Calculated properties

With r²SCAN, we obtain for ScAu5 [P-62m] an average DOS within approximately ±0.2 eV of the Fermi level of 0.489 states/eV per atom.

With r²SCAN, we obtain for Rh2EuGe2 [I4/mmm, no. 139] an average DOS within approximately ±0.2 eV of the Fermi level of 0.678 states/eV per atom, a spin polarization ratio near the Fermi energy of 55.76 % and a maximum site-projected spin moment of 6.822 μB.

With mBEEF, we obtain for Sc2S [P63/mmc, no. 194] an average DOS within approximately ±0.2 eV of the Fermi level of 1.554 states/eV per atom.

Calculations on ZrScPSe [R3m, no. 160] with GGA-PBEsol yield an average DOS within approximately ±0.2 eV of the Fermi level of 0.291 states/eV per atom, an average Fermi velocity of 3.292 10⁵ m/s, a GH of 60.31 GPa, a Hill-averaged Young's modulus of 152.7 GPa, a single-crystal elastic constant C11 of 172.3 GPa and a single-crystal elastic constant C12 of 63.00 GPa.

With HSE06, we obtain for the (110) Ir4ScY3 surface [P4/mmm, no. 123] (11.6 Å film) (remark: doubtful) an average DOS within approximately ±0.2 eV of the Fermi level of 0.666 states/eV per atom.

With r2SCAN+rVV10, we obtain for ruthenium dioxide (RuO2) [C2/m, no. 12] an average DOS within approximately ±0.2 eV of the Fermi level of 0.508 states/eV per atom.

With optPBE-vdW, we obtain for the (100) Mo8W surface [I4/mmm, no. 139] (9.4 Å film) an average DOS within approximately ±0.2 eV of the Fermi level of 0.966 states/eV per atom.

Calculations on a two-dimensional crystal of SnWS2Se2 [Cm, no. 8] (2 layers) with HISS yield an average DOS within approximately ±0.2 eV of the Fermi level of 0.243 states/eV per atom.

With r²SCAN, we obtain for the (110) surface of MgZrPdAg [F-43m] (4.6 Å film) an average DOS within approximately ±0.2 eV of the Fermi level of 0.908 states/eV per atom.

Calculations on the (11-20) BiY4Mg3 surface [R-3m, no. 166] (10.6 Å film) with WC yield an average DOS within approximately ±0.2 eV of the Fermi level of 1.070 states/eV per atom.

With HSE06, we obtain for the (100) RuTa8 surface [I4/mmm, no. 139] (9.7 Å film) an average DOS within approximately ±0.2 eV of the Fermi level of 0.604 states/eV per atom.

With GGA-PBEsol, we obtain for Ti3ZrN4 [I4/mmm, no. 139] an average DOS within approximately ±0.2 eV of the Fermi level of 0.407 states/eV per atom.

With HISS, we obtain for the (001) PdSbF6 surface [Fm-3m, no. 225] (8.3 Å film) an average DOS within approximately ±0.2 eV of the Fermi level of 0.370 states/eV per atom.

With HISS, we obtain for the (110) RhRu4Sc5 surface [P4/mmm, no. 123] (9.0 Å film) an average DOS within approximately ±0.2 eV of the Fermi level of 0.481 states/eV per atom.

Calculations on the (010) SnSc5Te5 surface [C2/m, no. 12] (8.7 Å film) with HSE06 yield an average DOS within approximately ±0.2 eV of the Fermi level of 0.340 states/eV per atom.

With LDA, we obtain for the (101) surface of CaCu4Zn4 [I4/m] (3.8 Å film) (remark: doubtful) an average DOS within approximately ±0.2 eV of the Fermi level of 0.264 states/eV per atom.

Calculations on the (10-10) surface of TiNb2C [P63/mmc] (13.3 Å film) with HSE06 yield an average DOS within approximately ±0.2 eV of the Fermi level of 0.659 states/eV per atom.

With r2SCAN+D3(BJ), we obtain for the (010) Sn2Ir2Ba surface [Fddd, no. 70] (11.5 Å film) an average DOS within approximately ±0.2 eV of the Fermi level of 0.465 states/eV per atom.

With rMS-RPBEl, we obtain for a film, in (11-20) orientation, of vanadium monoxide (VO) (about 9 Å thick) (remark: doubtful: the cells may be in different spin or electronic states, so their differences needn't come from the stated change) an average DOS within approximately ±0.2 eV of the Fermi level of 0.414 states/eV per atom.

Calculations on Nb5Cu [P4/mmm] with HSE06 yield an average DOS within approximately ±0.2 eV of the Fermi level of 0.807 states/eV per atom.

With HSE06, we obtain for Cu3Ag5 [I4mm, no. 107] an average DOS within approximately ±0.2 eV of the Fermi level of 0.214 states/eV per atom.

Calculations on a film, in (001) orientation, of HfGe (about 10 Å thick, with Pb for the outermost Ge) with LDA yield an average DOS within approximately ±0.2 eV of the Fermi level of 0.625 states/eV per atom.

Calculations on the (100) Al6Ni3Co2Ru surface [P2/m, no. 10] (12.1 Å film) with r²SCAN yield an average DOS within approximately ±0.2 eV of the Fermi level of 0.388 states/eV per atom, a spin polarization ratio near the Fermi energy of 4.39 % and a maximum site-projected spin moment of 1.241 μB.

With vdW-DF3-opt2, we obtain for the (100) SnAu2Ba2 surface [Immm, no. 71] (9.5 Å film) (remark: doubtful) an average DOS within approximately ±0.2 eV of the Fermi level of 0.561 states/eV per atom.

Calculations on the (11-20) Ga6Hf10C surface [P-31m, no. 162] (7.9 Å film) with GGA-PBEsol yield an average DOS within approximately ±0.2 eV of the Fermi level of 0.908 states/eV per atom.

With GGA-PBEsol, we obtain for the (110) Ag2Mn2AsS6 surface [C2/m, no. 12] (10.1 Å film) (remark: not the ground state) an average DOS within approximately ±0.2 eV of the Fermi level of 0.270 states/eV per atom, a spin polarization ratio near the Fermi energy of 2.11 % and a maximum site-projected spin moment of 3.102 μB.

With SCAN+rVV10, we obtain for kotulskite (palladium monotelluride) [P63/mmc, no. 194] an average DOS within approximately ±0.2 eV of the Fermi level of 0.476 states/eV per atom and an average Fermi velocity of 6.326 10⁵ m/s.

Calculations on ZrHf3C4 [P4/mmm, no. 123] with GGA-PBEsol yield an average DOS within approximately ±0.2 eV of the Fermi level of 0.145 states/eV per atom.

Calculations on Y2Zn2Al [P4/mbm] with r²SCAN yield an average DOS within approximately ±0.2 eV of the Fermi level of 0.808 states/eV per atom.

With GGA-PBEsol, we obtain for a film, in (10-10) orientation, of MnSc6As2 (about 12 Å thick (on the ordered crystal's own axes), with La for the outermost Sc) an average DOS within approximately ±0.2 eV of the Fermi level of 0.819 states/eV per atom, a spin polarization ratio near the Fermi energy of 8.19 % and a maximum site-projected spin moment of 0.075 μB.

Calculations on the (10-10) surface of WMoC [P-3m1] (5.3 Å film) with GGA-PBEsol yield an average DOS within approximately ±0.2 eV of the Fermi level of 0.865 states/eV per atom.

With r²SCAN, we obtain for the (101) Sn4AuIr surface [P4/mmm, no. 123] (11.3 Å film) an average DOS within approximately ±0.2 eV of the Fermi level of 0.377 states/eV per atom.